Calculated properties

[PET-OMat-S (machine-learned potential)] HfTi₂Ag₃ in P4/mmm, No. 123: C44 = 65.73 GPa, Poisson's ratio from the Hill-averaged bulk and shear moduli = 0.346, polycrystalline longitudinal elastic wave velocity vl = 4.062 km s⁻¹, transverse acoustic velocity vT in polycrystalline form = 1.970 km s⁻¹, elastic Debye temperature θD = 251.2 K
[SevenNet-l3i5 (machine-learned potential)] CsLiZnTe₂ in P3m1, No. 156: C44 = 10.20 GPa, Poisson's ratio from the Hill-averaged bulk and shear moduli = 0.304, polycrystalline longitudinal elastic wave velocity vl = 2.712 km s⁻¹, transverse acoustic velocity vT in polycrystalline form = 1.440 km s⁻¹, elastic Debye temperature θD = 148.6 K